r²SCAN predicts that the yttrium copper germanide Y2Cu2Ge3 (#63) has a r2SCAN electron-phonon resistivity at 300 K in the lowest-resistivity direction, including any SOC correction of 26.54 μΩ-cm.
r²SCAN gives the titanium niobium nitride Ti3NbN4 (#221) a r2SCAN electron-phonon resistivity at 300 K in the lowest-resistivity direction, including any SOC correction of 25.77 μΩ-cm.